tetragonal BeAg2SiSe4 in I-4, #82, Mn substituting for Ag (Mn_{Ag}) (site 1 of 2), Mn doping level: 25% by r2SCAN => total magnetization of the cell 4.042 μB, max. atomic spin moment ms 4.085 μB
La4Ti3O12 in R-3, P substituting for O (4-fold site), 1 in 24 by r2SCAN+D3(BJ)-ATM => total magnetization of the cell 1 μB, max. atomic spin moment ms 0.542 μB
In3Al5P8 in R3m, neutral P vacancy (site 3 of 8), 48-atom cell by LDA (remark: doubtful: the moment doesn't fit the electron count, so bands are partly filled on this k-mesh) => total magnetization of the cell 0.741 μB, max. atomic spin moment ms 0.171 μB
K2FeCuC6N6 in P-1, neutral K vacancy, 32-atom cell by MS0 => total magnetization of the cell 3 μB, max. atomic spin moment ms 0.744 μB
VOF3, neutral O vacancy (Vac_{O}) in a sheet, supercell size: 40 atoms by r2SCAN => total magnetization of the cell 2 μB
monoclinic Ga3AlNAs3 in Pm, #6, neutral Ga vacancy (V_{Ga}) (site 2 of 3), supercell size: 32 atoms by vdW-DF2 (remark: doubtful) => total magnetization of the cell 0.264 μB, max. atomic spin moment ms 0.042 μB
trigonal MgHgZnS3 in P3m1, #156, Bi substituting for Hg (Bi_{Hg}) (site 2 of 2), on 1 of 8 sublattice sites by r2SCAN (remark: doubtful: the moment doesn't fit the electron count, so bands are partly filled on this k-mesh) => total magnetization of the cell 0.697 μB, max. atomic spin moment ms 0.046 μB
orthorhombic Ba2TiSnO6 in Pmm2, #25, H substituting for O (H_{O}) (site 2 of 5), H doping level: 4.17% by Hartree-Fock (remark: doubtful: the run may have ended in a false, metastable or unconverged electronic or spin state) => total magnetization of the cell 0.000 μB, max. atomic spin moment ms 0.000 μB